Compound & System & Theory & Result \\
\hline
aqueous [Hf(SO4)(H2O)7]²⁺ & square antiprismatic, singlet, ligand bound by 1 sulfuryl O; ligand, in any protonation state: sulfate & ωB97M-V/SMD//B3LYP-D4 with no outer waters & IAO charge on Hf 1.84 e; IAO charge on the SO$_{4}$ ligand -1.37 e; mean q$_{IAO}$ per H₂O ligand 0.22 e; highest IAO charge on any H atom 0.453 e \\
aqueous [HfF(OH)4(H2O)]⁻ & octahedral, singlet & ωB97M-V/SMD//B3LYP-D4 with no outer waters & IAO charge on Hf 1.69 e; intrinsic atomic orbital (IAO) partial charge of the F ligand -0.64 e; IAO group charge averaged over the hydroxide ligands -0.55 e; net IAO charge on the coordinated water molecule 0.16 e; highest IAO charge on any H atom 0.431 e \\
monocation [HfF(OH)$_{2}$(H$_{2}$O)$_{4}$]⁺ in water solution & spin singlet, pentagonal-bipyramidal coordination & ωB97M-V/SMD//B3LYP-D4 with no outer waters & IAO charge on Hf 1.75 e; intrinsic atomic orbital (IAO) partial charge of the F ligand -0.58 e; IAO group charge averaged over the hydroxide ligands -0.48 e; mean q$_{IAO}$ per H₂O ligand 0.20 e; highest IAO charge on any H atom 0.442 e \\